With optB88-vdW on rev-vdW-DF2 geometries, we obtain for an ordered monolayer of the carboxylic acid C5H10O2 (R-COOH → RCOO* + H*, R = butyl, H* on a surface anion) on adsorbate-free wurtzite-structure ZnO(10-10) (packing density 2.98 molecules/nm², 1 per supercell) (remark: this kind of calculation missed its lab check; such changes were mostly too negative) a ΔΦ (vacuum level shift, no band bending) of -0.82 eV.
Calculations on an ordered monolayer of the sulfonic acid C6H6O3S (R-SO3H → RSO3* + ½ H2, R = phenyl) on clean Ni(111) single-crystal surface (packing density 3.85 molecules/nm², 2 per supercell) with BEEF-vdW on rev-vdW-DF2 geometries (remark: this kind of calculation missed its lab check; such changes were mostly too negative) yield a work function shift ΔΦ on coating of -1.60 eV.
With BEEF-vdW on rev-vdW-DF2 geometries, we obtain for an ordered monolayer of the amine C10H6F17N (R-NH2 → RNH2*, R = 1H,1H,2H,2H-perfluorodecyl) on pristine (1-102) face of the α polymorph of Al<sub>2</sub>O<sub>3</sub> (packing density 2.74 molecules/nm², 2 per supercell) (remark: this kind of calculation missed its lab check; such changes were mostly too negative) a ΔΦ (vacuum level shift, no band bending) of -1.39 eV.
Calculations on an ordered monolayer of the aminosilane C10H16F9NSi (O-H* + R-SiMe2(NMe2) → O-SiMe2R* + HNMe2, R = 1H,1H,2H,2H-perfluorohexyl) on 4H-SiC(0001), with one OH on each top Si atom (packing density 2.44 molecules/nm², 1 per supercell) with rev-vdW-DF2 (remark: this kind of calculation missed its lab check; on the hexagonally stacked one of this polytype's two terraces; such changes were mostly too negative; the uncoated slab has two close forms, which differ in work function) yield a ΔΦ (vacuum level shift, no band bending) of 0.92 eV.
Calculations on an ordered monolayer of the amine C18H39N (R-NH2 → RNH2*, R = octadecyl) on bare tetragonal SrTiO3(001), SrO-ended (3.3 molecules per nm², 1 per cell) with rev-vdW-DF2 (remark: this kind of calculation missed its lab check; such changes were mostly too negative) yield a ΔΦ (vacuum level shift, no band bending) of 0.18 eV.
With rev-vdW-DF2, we obtain for an ordered monolayer of the thiol C8H18S (R-SH → RS* + H*, R = octyl, H* on a surface anion) on bare β-Ga2O3(010) (2.91 molecules per nm², 2 per cell) (remark: this kind of calculation missed its lab check; such changes were mostly too negative) a ΔΦ (vacuum level shift, no band bending) of -1.10 eV.
Calculations on an ordered monolayer of the carboxylic acid C19H38O2 (R-COOH → RCOO* + H*, R = octadecyl, H* on a surface anion) on bare TiO<sub>2</sub>(110) in the rutile structure (packing density 3.49 molecules/nm², 2 per supercell) with r2SCAN+rVV10 on rev-vdW-DF2 geometries (remark: this kind of calculation missed its lab check; sensitive to the slab's thickness; such changes were mostly too negative) yield a ΔΦ (vacuum level shift, no band bending) of -1.32 eV.
With optB88-vdW on rev-vdW-DF2 geometries, we obtain for an ordered monolayer of the thiol C11H22S (R-SH → RS* + H*, R = undec-10-enyl, H* on a surface anion) on bare SnO<sub>2</sub>(110) in the rutile structure (packing density 3.11 molecules/nm², 2 per supercell) (remark: this kind of calculation missed its lab check; sensitive to the slab's thickness; such changes were mostly too negative) a ΔΦ (vacuum level shift, no band bending) of -1.21 eV.
Calculations on an ordered monolayer of the alkene C14H28 (C-H* + R-CH=CH2 → C-CH2CH2R*, R = dodecyl) on diamond(111):H at full coverage (one H per topmost C atom) (packing density 4.56 molecules/nm², 1 per supercell) with rev-vdW-DF2 (remark: this kind of calculation missed its lab check; such changes were mostly too negative) yield a ΔΦ (vacuum level shift, no band bending) of -0.45 eV.
With BEEF-vdW on rev-vdW-DF2 geometries, we obtain for an ordered monolayer of the alcohol C8H18O (R-OH → RO* + H*, R = octyl, H* on a surface anion) on bare GaN(10-10) (4.06 molecules per nm², 2 per cell) (remark: this kind of calculation missed its lab check; such changes were mostly too negative) a ΔΦ (vacuum level shift, no band bending) of -0.19 eV.
With r2SCAN+rVV10 on rev-vdW-DF2 geometries, we obtain for an ordered monolayer of the silanetriol C11H24O3Si (O-H* + R-Si(OH)3 → O-Si(OH)2R* + H2O, R = undec-10-enyl) on (0001) face of beta-Si<sub>3</sub>N<sub>4</sub> covered with 6.0 OH and 6.0 NH per nm² (packing density 4 molecules/nm², 2 per supercell) (remark: this kind of calculation missed its lab check; such changes were mostly too negative; the silanes aren't cross-linked) a ΔΦ (vacuum level shift, no band bending) of -1.21 eV.
With rev-vdW-DF2, we obtain for an ordered monolayer of the phosphonic acid C10H6F17O3P (R-PO(OH)2 → RPO3* + H2, R = 1H,1H,2H,2H-perfluorodecyl) on clean Ag(111) single-crystal surface (packing density 2.78 molecules/nm², 1 per supercell) (remark: this kind of calculation missed its lab check; such changes were mostly too negative) a work function shift ΔΦ on coating of 1.96 eV.
With r2SCAN+rVV10 on rev-vdW-DF2 geometries, we obtain for an ordered monolayer of the thiol C6HF5S (R-SH → RS* + ½ H2, R = pentafluorophenyl) on clean Ta(110) single-crystal surface (packing density 3.72 molecules/nm², 2 per supercell) (remark: this kind of calculation missed its lab check; such changes were mostly too negative; a packing with broken molecules is lower, so the layer may not last) a work function shift ΔΦ on coating of -0.52 eV.
Calculations on an ordered monolayer of the phosphonic acid C11H25O4P (R-PO(OH)2 → RPO3H* + H*, R = 11-hydroxyundecyl, H* on a surface anion) on bare monoclinic ZrO2(-111) (4.51 molecules per nm², 2 per cell) with optB88-vdW on rev-vdW-DF2 geometries (remark: this kind of calculation missed its lab check; such changes were mostly too negative; a proton has passed between the heads, so the equation gives their average form) yield a ΔΦ (vacuum level shift, no band bending) of -0.80 eV.
With rev-vdW-DF2, we obtain for an ordered monolayer of the carboxylic acid C11H5F17O2 (R-COOH → RCOO* + ½ H2, R = 1H,1H,2H,2H-perfluorodecyl) on bare θ-TaN(0001), ending in Ta (3.36 molecules per nm², 1 per cell) (remark: this kind of calculation missed its lab check; such changes were mostly too negative; a carboxylate has bent over, and binds through its carbon too) a work function shift ΔΦ on coating of -0.48 eV.
Calculations on an ordered monolayer of the thiol C12H26S (R-SH → RS* + ½ H2, R = dodecyl) on bare Re(0001) (3.81 molecules per nm², 1 per cell) with r2SCAN+rVV10 on rev-vdW-DF2 geometries (remark: this kind of calculation missed its lab check; such changes were mostly too negative) yield a work function shift ΔΦ on coating of -1.80 eV.
With rev-vdW-DF2, we obtain for an ordered monolayer of the phosphonic acid C10H6F17O3P (R-PO(OH)2 → RPO3* + H2, R = 1H,1H,2H,2H-perfluorodecyl) on clean Au(111) single-crystal surface (packing density 2.75 molecules/nm², 1 per supercell) (remark: this kind of calculation missed its lab check; such changes were mostly too negative; without the herringbone reconstruction) a work function shift ΔΦ on coating of 1.82 eV.
Calculations on an ordered monolayer of the thiol C11H22S (R-SH → RS* + ½ H2, R = undec-10-enyl) on pristine (100) face of TiN (packing density 4.48 molecules/nm², 2 per supercell) with r2SCAN+rVV10 on rev-vdW-DF2 geometries (remark: this kind of calculation missed its lab check; such changes were mostly too negative) yield a work function shift ΔΦ on coating of 1.72 eV.
Calculations on an ordered monolayer of the thiol C12H26S (R-SH → RS* + ½ H2, R = dodecyl) on clean Co(0001) single-crystal surface (packing density 5.44 molecules/nm², 2 per supercell) with r2SCAN+rVV10 on rev-vdW-DF2 geometries (remark: this kind of calculation missed its lab check; such changes were mostly too negative) yield a work function shift ΔΦ on coating of -1.80 eV.
Calculations on an ordered monolayer of the phosphonic acid C6H7O3P (R-PO(OH)2 → RPO3* + H2, R = phenyl) on clean Al(111) single-crystal surface (packing density 3.63 molecules/nm², 1 per supercell) with BEEF-vdW on rev-vdW-DF2 geometries (remark: this kind of calculation missed its lab check; such changes were mostly too negative; a thicker slab binds a little more weakly) yield a work function shift ΔΦ on coating of -1.13 eV.
Calculations on an ordered monolayer of the phosphonic acid C4H11O3P (R-PO(OH)2 → RPO3H* + ½ H2, R = butyl) on clean Rh(111) single-crystal surface (packing density 4.02 molecules/nm², 1 per supercell) with BEEF-vdW on rev-vdW-DF2 geometries (remark: this kind of calculation missed its lab check; such changes were mostly too negative) yield a work function shift ΔΦ on coating of -1.47 eV.
Calculations on an ordered monolayer of the alcohol C10H5F17O (R-OH → RO* + ½ H2, R = 1H,1H,2H,2H-perfluorodecyl) on pristine (110) face of RuAl (packing density 2.28 molecules/nm², 2 per supercell) with r2SCAN+rVV10 on rev-vdW-DF2 geometries (remark: this kind of calculation missed its lab check; r2SCAN+rVV10's magnetism here may be an artefact; such changes were mostly too negative) yield a work function shift ΔΦ on coating of -0.83 eV.
Calculations on an ordered monolayer of the carboxylic acid C19H38O2 (R-COOH → RCOO* + ½ H2, R = octadecyl) on bare ZrN(100) (3.18 molecules per nm², 1 per cell) with BEEF-vdW on rev-vdW-DF2 geometries (remark: this kind of calculation missed its lab check; such changes were mostly too negative) yield a work function shift ΔΦ on coating of 0.25 eV.
Calculations on an ordered monolayer of the carboxylic acid C7HF5O2 (R-COOH → RCOO* + H*, R = pentafluorophenyl, H* on a surface anion) on clean monoclinic HfO<sub>2</sub>(001) (packing density 2.53 molecules/nm², 2 per supercell) with rev-vdW-DF2 (remark: this kind of calculation missed its lab check; such changes were mostly too negative; the surface may rebuild to a lower form; includes a rearrangement of the surface) yield a ΔΦ (vacuum level shift, no band bending) of -0.89 eV.